First-principles data

| compound | system | method | remark | result |
|---|---|---|---|---|
| reduced-density amorphous InGaZnO$_4$ (ρ = 5.53 g cm⁻³) | O atom (neighbours Ga at 1.80 Å (which has 4 O), Zn at 1.98 Å (4 O), In at 2.06 Å (3 O); 1.76 Å from the defect) at an O vacancy (charge +1; the missing O was bonded to 3 In and 1 Ga; nearest metals Ga at 2.2 Å, In at 2.3 Å, In at 2.4 Å, In at 2.8 Å and In at 3.0 Å) | HSE06 on r²SCAN geometries | a learned potential made the glass; this form is never the stable one in HSE06 | s contribution to the local spin moment in the PAW sphere 0.004 electrons; α minus β p-electron population in the atom's PAW sphere 0.062 electrons |
| amorphous InGaZnO_x (In/Ga/Zn molar ratio 1/2/1) | In atom (neighbours O at 2.08, 2.11, 2.13, 2.15 and 2.19 Å; nearest metal Ga at 3.14 Å; 5.27 Å from the defect) at an O vacancy (charge +1; the missing O was bonded to 2 Ga and 1 Zn; nearest metals Zn at 1.8 Å, Ga at 1.9 Å, Ga at 2.3 Å, Ga at 2.9 Å and Ga at 3.6 Å) | HSE06 on r²SCAN geometries | a learned potential made the glass; this form is never the stable one in HSE06 | s contribution to the local spin moment in the PAW sphere 0.005 electrons; α minus β p-electron population in the atom's PAW sphere 0.005 electrons; atomic d spin population ρ$_d$ within the PAW radius 0.002 electrons |
| non-crystalline Ga-Zn oxide of metal composition Ga:Zn = 2:1 | Zn atom (neighbours O at 1.89, 1.92, 2.13 and 2.14 Å; H at 1.93 Å; nearest metal Ga at 2.88 Å; 1.93 Å from the defect) at interstitial H (charge 0; as H on metal; nearest metals Zn at 1.8 Å, Zn at 1.9 Å, Zn at 2.8 Å, Zn at 3.1 Å and Ga at 3.3 Å) | DFT (r2SCAN) | a learned potential made the glass; this form is never the stable one in HSE06 | s contribution to the local spin moment in the PAW sphere -0.009 electrons; α minus β p-electron population in the atom's PAW sphere -0.001 electrons; atomic d spin population ρ$_d$ within the PAW radius 0.034 electrons |
| amorphous-phase Ga$_2$O$_3$ | Ga atom (neighbours O at 1.84, 1.85, 1.86 and 1.88 Å; nearest metal Ga at 3.10 Å; 4.0 Å from the defect) at an O vacancy (charge +1; the missing O was bonded to 3 Ga; nearest metals Ga at 1.7 Å, Ga at 1.9 Å, Ga at 2.0 Å, Ga at 3.1 Å and Ga at 3.4 Å) | LAK on r²SCAN geometries | a learned potential made the glass; this form is never the stable one in HSE06 | s contribution to the local spin moment in the PAW sphere 0.006 electrons; α minus β p-electron population in the atom's PAW sphere 0.005 electrons; atomic d spin population ρ$_d$ within the PAW radius 0.000 electrons |
| amorphous InGaZnO_x (In/Ga/Zn molar ratio 1/1/2) | H atom (neighbours Zn at 1.65 Å (which has 3 O), Zn at 2.11 Å (4 O); nearest O at 2.37 and 2.55 Å) with the most spin in its sphere at interstitial H (charge 0; as H on metal; nearest metals Zn at 1.6 Å, Zn at 2.1 Å, Zn at 2.8 Å, Zn at 3.2 Å and In at 3.3 Å) | LAK on r²SCAN geometries | a learned potential made the glass; the structure isn't a minimum in HSE06; this form is never the stable one in HSE06 | s contribution to the local spin moment in the PAW sphere 0.184 electrons |
| amorphous InGaZnO_x (In/Ga/Zn molar ratio 1/3/6) | Zn atom (neighbours O at 1.94, 1.94, 2.02 and 2.27 Å; nearest metal Ga at 3.01 Å; 4.87 Å from the defect) at an O vacancy (charge +1; the missing O was bonded to 1 Ga and 2 Zn; nearest metals Zn at 1.6 Å, Ga at 1.8 Å, Zn at 2.4 Å, Zn at 2.6 Å and Ga at 2.8 Å) | LAK on r²SCAN geometries | a learned potential made the glass; this form is never the stable one in HSE06 | s contribution to the local spin moment in the PAW sphere 0.002 electrons; α minus β p-electron population in the atom's PAW sphere 0.002 electrons; atomic d spin population ρ$_d$ within the PAW radius 0.003 electrons |
| amorphous Ga-Zn oxide (Ga:Zn = 5:1) | Ga atom (neighbours O at 1.79, 1.82, 1.89 and 1.90 Å; nearest metal Ga at 2.89 Å; 4.61 Å from the defect) at an O vacancy holding two H (charge +1; as H2; the missing O was bonded to 3 Ga; nearest metals Ga at 1.7 Å, Ga at 2.6 Å, Ga at 2.8 Å, Ga at 2.9 Å and Ga at 3.4 Å) | HSE06 on r²SCAN geometries | a learned potential made the glass; this form is never the stable one in HSE06 | s contribution to the local spin moment in the PAW sphere 0.001 electrons; α minus β p-electron population in the atom's PAW sphere 0.001 electrons; atomic d spin population ρ$_d$ within the PAW radius 0.000 electrons |
| amorphous InGaZnO_x (In/Ga/Zn molar ratio 1/4/1) | Zn atom (neighbours O at 1.91, 1.95, 1.95 and 1.99 Å; nearest metal Zn at 2.86 Å; 6.14 Å from the defect) at an O vacancy holding one H (charge 0; as H on metal; the missing O was bonded to 2 Ga; nearest metals Ga at 1.8 Å, Ga at 2.5 Å, Zn at 2.7 Å, Ga at 2.8 Å and Zn at 3.0 Å) | DFT (r2SCAN) | a learned potential made the glass; this form is never the stable one in HSE06 | s contribution to the local spin moment in the PAW sphere 0.002 electrons; α minus β p-electron population in the atom's PAW sphere 0.002 electrons; atomic d spin population ρ$_d$ within the PAW radius 0.002 electrons |
| amorphous InGaZnO_x (In/Ga/Zn molar ratio 5/1/6) | O atom (neighbours Zn at 1.96 Å (which has 4 O), Zn at 1.99 Å (4 O), Zn at 2.04 Å (4 O), Zn at 2.07 Å (4 O); 2.34 Å from the defect) at interstitial H (charge 0; as H on metal; nearest metals Zn at 1.7 Å, Zn at 2.0 Å, Zn at 2.5 Å, In at 2.6 Å and Zn at 3.0 Å) | DFT (r2SCAN) | a learned potential made the glass; the structure isn't a minimum in HSE06; this form is never the stable one in HSE06 | s contribution to the local spin moment in the PAW sphere 0.005 electrons; α minus β p-electron population in the atom's PAW sphere 0.166 electrons |
| non-crystalline In-Ga oxide of metal composition In:Ga = 2:1 | O atom (neighbours Ga at 1.86 Å (which has 4 O), In at 2.22 Å (5 O), In at 2.24 Å (6 O); 2.43 Å from the defect) at an O vacancy (charge +1; the missing O was bonded to 2 In and 2 Ga; nearest metals In at 1.8 Å, Ga at 2.0 Å, In at 2.3 Å, Ga at 2.8 Å and Ga at 3.4 Å) | DFT (r2SCAN) | a learned potential made the glass; it may ionize in a larger cell; this form is never the stable one in HSE06 | s contribution to the local spin moment in the PAW sphere 0.009 electrons; α minus β p-electron population in the atom's PAW sphere 0.048 electrons |
| non-crystalline In-Zn oxide of metal composition In:Zn = 1:2 | In atom (neighbours O at 2.14, 2.16, 2.17, 2.18, 2.24 and 2.31 Å; nearest metal Zn at 3.04 Å; 4.23 Å from the defect) at interstitial H (charge 0; as H on metal; nearest metals Zn at 1.7 Å, In at 2.1 Å, In at 2.5 Å, Zn at 2.9 Å and Zn at 3.0 Å) | HSE06 on r²SCAN geometries | a learned potential made the glass; the structure isn't a minimum in HSE06; this form is never the stable one in HSE06 | s contribution to the local spin moment in the PAW sphere -0.002 electrons; α minus β p-electron population in the atom's PAW sphere 0.000 electrons; atomic d spin population ρ$_d$ within the PAW radius 0.001 electrons |
| non-crystalline In-Ga oxide of metal composition In:Ga = 1:2 | In atom (neighbours O at 2.13, 2.17, 2.18, 2.26, 2.26 and 2.38 Å; nearest metal Ga at 3.31 Å; 4.84 Å from the defect) at an O vacancy holding one H (charge 0; as H on metal; the missing O was bonded to 1 In and 2 Ga; nearest metals Ga at 1.6 Å, Ga at 1.7 Å, In at 2.9 Å, Ga at 3.1 Å and Ga at 3.2 Å) | DFT (r2SCAN) | a learned potential made the glass; this form is never the stable one in HSE06 | s contribution to the local spin moment in the PAW sphere 0.003 electrons; α minus β p-electron population in the atom's PAW sphere 0.002 electrons; atomic d spin population ρ$_d$ within the PAW radius 0.001 electrons |